PdPtF8 (#44) by r2SCAN (remark: doubtful: the cell and its end members may not have kept one structure) -> ΔE_mix vs. I41md PdF4 and I41md PtF4 -7.290 meV atom⁻¹